DFT-LDA predicts that the (001) facet of α-cristobalite GeO₂ (7.3 Å thick layer) has a specific surface energy of 1.8 J/m2.
PET-OMat-S+D3(BJ) (machine-learned potential) gives the (001) facet of rutile SnO₂ (4.8 Å thick layer) a specific surface energy of 2.2 J/m2.
vdW-DF-cx predicts that the (001) facet of β-Co (12.1 Å thick layer) (remark: doubtful: it includes the strain energy of another functional's geometry) has a specific surface energy of 3.3 J/m2. Experimentally, Co (Fm-3m) has a mean surface energy of 2.282 J/m² (high temperature, near melting point).
optB88-vdW gives the (010) facet of Hf₃TiO₈ (Immm, no. 71) (10.1 Å thick layer) (remark: doubtful: it includes the strain energy of another functional's geometry) a specific surface energy of 1.4 J/m2.
GGA-PBE predicts that the (010) facet of Pt₂NiCd (C2/m, no. 12) (6.9 Å thick layer) has a specific surface energy of 1.6 J/m2.
MEAM (force field) gives the (11-20) facet of MnFe₃ (P-6m2, no. 187) (6.1 Å thick layer) a specific surface energy of 2.2 J/m2.
GGA-PBEsol gives the (010) facet of Ga₃AlN₂P₂ (Cm, no. 8) (5.3 Å thick layer) a specific surface energy of 1.1 J/m2.
r2SCAN+SOC gives the (10-10) facet of TiTaN₂ (P-3m1, no. 164) (12.7 Å thick layer) (remark: doubtful: it includes the strain energy of another functional's geometry) a specific surface energy of 2.1 J/m2.
SevenNet-l3i5 (machine-learned potential) gives the (100) facet of Co₂NiSi₆ (Immm, no. 71) (7.6 Å thick layer) a specific surface energy of 1.5 J/m2.
GGA-PBE gives the (001) facet of Fe₂C (Pnnm, no. 58) (4.2 Å thick layer) (remark: doubtful: it includes the strain energy of another functional's geometry) a specific surface energy of 2.7 J/m2.
GGA-PBEsol gives the (010) facet of TiW (Cmmm, no. 65) (11.3 Å thick layer) a specific surface energy of 2.7 J/m2.
GGA-PBE predicts that the (100) facet of RuNi₂Si₆ (I4/mmm, no. 139) (5.8 Å thick layer) has a specific surface energy of 1.3 J/m2.
DFT-LDA gives the (010) facet of Hg₂Zn₃S₄Se (Imm2, no. 44) (5.9 Å thick layer) a specific surface energy of 0.5 J/m2.
DFT-LDA predicts that the (11-20) surface of PbGe2C (P-6m2) (7.9 Å film) (remark: doubtful: it includes the strain energy of another functional's geometry) has a specific surface energy of 0.8 J/m2.
GGA-PBE gives the (110) facet of TaMo₂SbN₂ (P4mm, no. 99) (8.7 Å thick layer) (remark: doubtful: it includes the strain energy of another functional's geometry) a specific surface energy of 0.7 J/m2.
GGA-PBEsol gives the (010) surface of PtPdGe2 (P21/m) (3.6 Å film) a specific surface energy of 1.0 J/m2.